Simulation summary

compound  symmetry  functional  remark  magnetic moment [μB/atom]
YInSn  Cmcm  r2SCAN  -  0.00
Ba4ZnO  Immm  r2SCAN  the magnetic order is undecided  0.05
Al2CTe  I-42d, tetragonal  r2SCAN  -  0.00
Pd6Na2B  Fm-3m, cubic  r2SCAN  -  0.00
Cd4Te3S  Pmm2  r2SCAN+rVV10  -  0.00
Rh3HfGe2  P63/mmc, hexagonal  r2SCAN  -  0.00
NiScB2  Pnma, orthorhombic  r2SCAN  -  0.00
Sc2GeCl2  R-3m, rhombohedral  r2SCAN+D4  -  0.00
K2Cu3US5  Cmcm  r2SCAN+rVV10  the magnetic order is undecided  0.00
Cu3SI2  Imm2, orthorhombic  r2SCAN  -  0.00
potassium scandium molybdate  P-3m1, trigonal  r2SCAN  -  0.00
pseudobrookite ferric titanate  -  r2SCAN+U  -  0.00
ZrMgN2  I41/amd, tetragonal  r2SCAN  -  0.00
MgLi2SiS4  Pmn21, orthorhombic  r2SCAN+rVV10  -  0.00
HfBi12O20  I23, cubic  r2SCANh  -  0.00
SrCu3Ru4O12  Im-3  r2SCAN  -  0.25